Simulation summary

Sc2LaSi6 (space group P6/mmm) by PET-OMat-S (machine-learned potential) -> C44 41.66 GPa, Poisson's ratio from the Hill-averaged bulk and shear moduli 0.413, speed of sound (longitudinal, polycrystalline) 5.068 km s⁻¹, speed of sound (shear waves, polycrystal) 1.954 km s⁻¹, elastic Debye temperature θ_D 248.7 K
Al3InSb2As2 (space group Cm) by r2SCAN meta-GGA -> formation energy -0.35 eV/atom
InYS2 (space group R-3m), keeping the YInSe2 lattice by HSE06 hybrid DFT -> calculated lowest direct band-gap energy E_dir 2.824 eV
K6OSI2 (space group Fm-3m) by r2SCAN meta-GGA -> formation energy -1.45 eV/atom
Mn2CrSi (space group Fm-3m), keeping the WMn2Si lattice by mBEEF (remark: doubtful) -> average DOS within approximately ±0.2 eV of the Fermi level 1.152 states/eV per atom, ⟨v_F⟩ 2.673 10⁵ m/s, spin polarisation in the vicinity of the Fermi level -49.70 %, largest local spin magnetic moment μ_spin 2.854 μ_B
MoZr2Ti (space group Fm-3m) by DFT (PBEsol) -> volume per atom 18.6 Å³ per atom
CuAuSc2 (space group Fm-3m) by HSE06 hybrid DFT -> formation energy -0.59 eV/atom
Hg6Se4TeS (space group Cm) by PET-OMAD-S+D3(BJ) (machine-learned potential) -> maximum zone-centre phonon frequency ω_max of the modelled cell 259.1 cm^-1, enthalpy of mixing ΔH_mix from the P3m1 end members Hg3Se2Te and Hg3Se2S -1.050 meV atom⁻¹
SrBa2H3O3Br3 (space group R3) by r2SCAN+D4 -> formation energy -2.28 eV/atom
FeRbO6Cl (space group P312) by LDA+U -> largest local spin magnetic moment μ_spin 1.948 μ_B
Al2Cu2NiIrAg2 (space group P-4m2) by r2SCAN meta-GGA -> e-ph resistivity at room temperature (I ∥ ab) 10.84 μΩ·cm, phonon-induced electrical resistivity in the c direction at room temperature 6.652 μΩ·cm, dimensionless electron–phonon coupling λ_el-ph 0.238, mean free path l_e of conduction electrons at room temperature 13.99 nm
ZrAgKF6 (space group P312) by DFT (PBEsol) -> calculated energy band gap 3.31 eV
TlCs4Br5 (space group I4) by DFT-LDA -> calculated energy band gap 3.68 eV
ordered Sn0.5Si0.5O2 (space group Cmmm), +2% [001] uniaxial strain, lateral dimensions fixed by PET-OMat-S (machine-learned potential) -> strain energy per atom 5.356 meV atom⁻¹, uniaxial stress σ (positive in tension) 8.323 GPa
Ir2YCa (space group P4/mmm) by r2SCAN+rVV10 -> calculated energy band gap 0.00 eV
TaSe2 (tantalum diselenide) (space group R-3m) by DFT-LDA -> average DOS within approximately ±0.2 eV of the Fermi level 0.510 states/eV per atom, ⟨v_F⟩ 5.517 10⁵ m/s
Mg2LiNi (space group P4/mmm) by DFT-LDA -> average DOS within approximately ±0.2 eV of the Fermi level 0.554 states/eV per atom
CrCuCoS4 (space group P222) by rVV10 -> volume per atom 20.1 Å³ per atom
Cu2CdTiS4 (space group I-42m), -1.5% uniaxial strain along [100], other dimensions held by r2SCAN meta-GGA (remark: without LO-TO splitting) -> ω_max(Γ) 420 cm^-1
Mg4CsPAs2 (space group P4/mmm), ε_biax = -2% in the (100) plane by MACE-MPA-0 (machine-learned potential) -> lowest zone-centre optic mode frequency (negative when imaginary) 37.73 cm^-1
Au9Pt2Ni (space group C2/m), ε_biax = +1.5% in the (001) plane by EAM (force field) -> lowest zone-centre optic mode frequency (negative when imaginary) 38.73 cm^-1
TiAg2ZnS4 (space group I-4) by DFT (PBEsol) -> lowest zone-centre optic mode frequency (negative when imaginary) 34.84 cm^-1, ⟨ε_∞⟩ 9.123, static refractive index n(0) averaged over directions 3.020
PtAg3Yb4Sb4 (space group P-43m) by r2SCAN meta-GGA -> volume per atom 25.1 Å³ per atom
SnTaCu (space group P6_3/mmc) by HSE06 hybrid DFT (remark: doubtful: it includes the strain energy of another functional's geometry) -> formation energy 0.12 eV/atom